DFT results

[r2SCAN] Pd6SrSiAs3 in P-6m2: permittivity at 633 nm (ε1) = -5.2, permittivity at 633 nm (ε2) = 14
[r2SCAN] Y2Zn3Al in Imm2: permittivity at 633 nm (ε1) = -6.4, permittivity at 633 nm (ε2) = 7.8
[r2SCAN] Ag2MgLa in R-3m: permittivity at 633 nm (ε1) = -6.7, permittivity at 633 nm (ε2) = 13
[r2SCAN] Ga2CuRu in P4/mmm: permittivity at 633 nm (ε1) = -1.0, permittivity at 633 nm (ε2) = 18